Calculated properties

Crystal & Symmetry & Case & Method & Remark & A$_{iso}$(²⁹Si) [MHz] & b(²⁹Si) (A∥ = a + 2b) [MHz] \\
\hline
Si & - & $\mathrm{Zn_{Si}}$ defect, charge 0, spin 1, about C3v symmetry, nucleus: Si with 4 Si at 2.35 to 2.36 Å, 6.01 Å from the atom with the most spin, mean of 3 alike & r2SCAN on HSE06 geometries & the ground state is unsure; sensitive to the k-mesh; the isotropic part lacks core polarization & -4.84 & -1.63 \\
4H-SiC & P6$_{3}$mc & $\mathrm{P_{Si}}$–$\mathrm{O_{C}}$ complex, 4H polytype, charge +2, spin 1/2, on the hexagonal site of C and the quasi-cubic site of Si, about Cs symmetry, nucleus: Si with 4 C at 1.87 to 1.92 Å, 3.09 Å from the atom with the most spin, mean of 2 alike & r2SCAN on HSE06 geometries & the isotropic part lacks core polarization & -12.8 & -1.09 \\